{"compound": "MoCu₃", "space_group": "Pmmn", "system": "same cell size and shape as MoNi₃", "method": "PBEsol", "DOS within ~0.2 eV of E_F [states/eV per atom]": 0.839}
{"compound": "SiBiS", "space_group": "C2/m", "system": "same cell size and shape as GeBiS", "method": "rev-vdW-DF2", "DOS within ~0.2 eV of E_F [states/eV per atom]": 0.163}
{"compound": "Ta2TiMo5", "space_group": "I4/mmm", "method": "WC", "DOS within ~0.2 eV of E_F [states/eV per atom]": 0.690}
{"compound": "HfCr₃Al₂C₂", "space_group": "P3m1", "method": "LDA", "DOS within ~0.2 eV of E_F [states/eV per atom]": 0.633}
{"compound": "L12 VCo₃", "method": "MS2", "DOS within ~0.2 eV of E_F [states/eV per atom]": 0.524, "mean magnitude of the group velocity on the Fermi surface [10⁵ m/s]": 3.223}
{"compound": "La2Au6Tl", "space_group": "P-3m1", "system": "on the lattice of La2Au6Al", "method": "r²SCAN+rVV10+SOC", "DOS within ~0.2 eV of E_F [states/eV per atom]": 0.419}
{"compound": "FeAlSn", "space_group": "I4mm", "system": "on the lattice of FeAlGe", "method": "MS1", "DOS within ~0.2 eV of E_F [states/eV per atom]": 0.150, "mean magnitude of the group velocity on the Fermi surface [10⁵ m/s]": 6.011, "spin polarization ratio near the Fermi energy [%]": 99.96, "highest spin magnetic moment among all atomic sites [Bohr magnetons]": 1.126}
{"compound": "TiNiSi4", "space_group": "F222", "system": "on the lattice of TiNiGe4", "method": "PBEsol", "DOS within ~0.2 eV of E_F [states/eV per atom]": 0.547}